Computed values

r2SCAN gives MoNi2Pd5 (Pbam) an Im ε_inter at ħω = 0.5 eV of 95, an Im ε_inter at ħω = 0.75 eV of 99, an Im ε_inter at ħω = 1 eV of 94, an Im ε_inter at ħω = 1.25 eV of 73, an Im ε_inter at ħω = 1.5 eV of 60 and an Im ε_inter at ħω = 2 eV of 35.
r2SCAN gives ScWB4 (Immm) a density of states at the Fermi level with spin-orbit coupling of 0.27 per eV per atom and an E_coh (SOC) of 6.72 eV atom⁻¹.